First-principles data

Task: estimate the GGA-PBEsol result for Pb2Zr3O8 [C2/m, No. 12] (+1% biaxial strain parallel to (010)).
Answer: strain-induced change in total energy 1.196 meV atom⁻¹ and mean in-plane normal stress in the tension-positive convention 1.283 GPa

Task: estimate the r2SCAN meta-GGA result for PtN2 [Pa-3] (-1.6% biaxial strain in the (001) plane).
Answer: strain-induced change in total energy 13.27 meV atom⁻¹ and mean in-plane normal stress in the tension-positive convention -14.81 GPa

Q: What does MACE-MPA-0 (machine-learned potential) give for A15 Cr3Ge ([111] axis strained by +1%, remaining dimensions unchanged)?
A: The strain-induced change in total energy is 1.435 meV atom⁻¹ and the σ_uniaxial (tensile > 0) is 3.787 GPa.

Task: estimate the r2SCAN meta-GGA result for RbCdInI4Br2 [C2, No. 5] (-0.75% biaxial strain parallel to (001)).
Answer: strain-induced change in total energy 0.449 meV atom⁻¹ and mean in-plane normal stress in the tension-positive convention -0.204 GPa

Task: estimate the SevenNet-0 (machine-learned potential) result for Fe2CoNiGe8 [Immm, No. 71] (+0.8% biaxial strain parallel to (010)).
Answer: strain-induced change in total energy 1.291 meV atom⁻¹ and mean in-plane normal stress in the tension-positive convention 1.490 GPa

Q: What does r2SCAN meta-GGA give for InGa5P2As4 [Pm, No. 6] (+2.4% biaxial strain parallel to (001))?
A: The strain-induced change in total energy is 13.08 meV atom⁻¹ and the mean in-plane normal stress in the tension-positive convention is 3.672 GPa.

Task: estimate the GGA-PBEsol result for Ga4SnSb2Te [Fmm2, No. 42] (+2.4% biaxial (001) strain at constant perpendicular cell length).
Answer: strain-induced change in total energy 10.46 meV atom⁻¹ and mean in-plane normal stress in the tension-positive convention 2.274 GPa

Q: What does r2SCAN+D3(BJ) give for N [P63/mmc, No. 194] (+2% biaxial strain parallel to (0001))?
A: The strain-induced change in total energy is -0.953 meV atom⁻¹ and the mean in-plane normal stress in the tension-positive convention is 0.139 GPa.